{"compound": "a-InGaZnO4 (low density, 5.53 g/cc)", "system": "Ga atom (bonded to 4 O; 3.61 Å from the defect) at an O vacancy (charge +2; the missing O was bonded to 2 In and 2 Zn; nearest metals In at 2.0 Å, Zn at 2.5 Å, In at 2.6 Å, Zn at 3.1 Å and Zn at 3.3 Å)", "method": "DFT (r2SCAN)", "remark": "not checked against measurements; a learned potential made the glass; includes a lasting rearrangement of the glass; without the cell's charged background, about 0.2 eV higher per unit of positive charge; with the core hole its sign may differ", "initial-state Ga 1s core-level binding energy shift relative to the Ga average in the defect-free film [eV]": 0.36, "defect-induced initial-state shift in the Ga 1s binding energy of the same atom [eV]": -0.16}